Calculated properties

interstitial H near the interface of Al2O3 on cation-terminated In0.5Ga0.5As(001), 4.3 Å into the In0.5Ga0.5As from interface 1, the upper cation-terminated (001) face of In0.5Ga0.5As against Al2O3, bonded to 1 As at charge +1, bonded to 1 Ga at charge -1 by TASK (remark: one site in one model; shallow levels aren't counted; its depth differs with its charge) -> stable charge state q at EF = EV (In₀.₅Ga₀.₅As) 1 e, lowest-energy charge state with the Fermi level at the In₀.₅Ga₀.₅As CBM -1 e